Compound & Symmetry & System & Method & Remark & Substitution energy [eV] \\
\hline
strontium zinc silicide (SrZn$_4$Si$_3$) & P4/mmm & Zr atom occupying a Sr lattice site ($\mathrm{Zr_{Sr}}$), 1 of 4 replaced & PET-MAD-S 1.6 (machine-learned potential) & - & 1.96 \\
ordered Zr$_{0.5}$Ti$_{1.5}$VC$_3$ & C2/m & Pb atom occupying a vanadium lattice site ($\mathrm{Pb_{V}}$), 1 of 6 replaced & TM & doubtful: it includes the strain energy of another functional's geometry & 7.77 \\
ordered Mg$_2$In$_{2.5}$Ga$_{0.5}$ & P4/mmm & Cd atom occupying a Ga lattice site ($\mathrm{Cd_{Ga}}$), 1 of 4 replaced & PET-OMat-S (machine-learned potential) & - & 0.00 \\
K$_3$YB$_2$O$_6$ & Pnnm & P atom occupying an O lattice site ($\mathrm{P_{O}}$) (site 2 of 2), 1 of 24 replaced & HSE06 & - & 6.29 \\
TaMo$_4$ intermetallic & I4/mmm & Nb atom occupying a Mo lattice site ($\mathrm{Nb_{Mo}}$) (8-fold site), 1 of 20 replaced & r²SCAN & - & -0.30 \\
Ta$_2$Co intermetallic & I4/mcm & Al atom occupying a Co lattice site ($\mathrm{Al_{Co}}$), 1 of 8 replaced & HSE06 & - & -0.01 \\
niobium boride (Nb$_3$B$_2$) & P4/mbm & N atom occupying a B lattice site ($\mathrm{N_{B}}$), 1 of 12 replaced & PET-OMat-S (machine-learned potential) & - & 1.30 \\
ordered In$_{0.375}$Ga$_{0.625}$Se$_{0.5}$S$_{0.5}$ & P3m1 & Bi atom occupying a Se lattice site ($\mathrm{Bi_{Se}}$) (site 4 of 4), 1 of 12 replaced & r2SCAN+rVV10 & - & 2.57 \\
rutile vanadium dioxide & - & Se atom occupying an O lattice site ($\mathrm{Se_{O}}$), 1 of 16 replaced & r²SCAN & doubtful: the cell may not be fully relaxed & 4.60 \\
Ruddlesden-Popper Ba$_2$ZrO$_4$ & I4/mmm & Bi atom occupying a Ba lattice site ($\mathrm{Bi_{Ba}}$), 1 of 10 replaced & PBEsol & - & 5.14 \\
Mg$_2$AuAg intermetallic & P4/mmm & Ca atom occupying a Mg lattice site ($\mathrm{Ca_{Mg}}$), 1 of 16 replaced & PET-OMat-S (machine-learned potential) & - & 0.09 \\
rhombohedral arsenic tritelluride & - & Ag atom occupying an As lattice site ($\mathrm{Ag_{As}}$), 1 of 14 replaced & HSE06+D3(BJ) & doubtful: it includes the strain energy of another functional's geometry & 0.16 \\
Sc$_8$As$_3$Se$_4$ & C2/m & Sn atom occupying an As lattice site ($\mathrm{Sn_{As}}$) (site 2 of 2), 1 of 6 replaced & PBEsol & - & 2.07 \\
CZTS & I$\bar{4}$ & Ga atom occupying a Cu lattice site ($\mathrm{Ga_{Cu}}$) (site 1 of 2), 1 of 10 replaced & MACE-MPA-0 (machine-learned potential) & - & 0.09 \\
TaCr2 & Fd-3m & Zr substituting for Cr, 1 in 16 & r²SCAN & - & 1.41 \\
Mg$_4$IrCu intermetallic & I422 & Pb atom occupying a Mg lattice site ($\mathrm{Pb_{Mg}}$), 1 of 32 replaced & HSE06 & doubtful: it includes the strain energy of another functional's geometry & 0.56 \\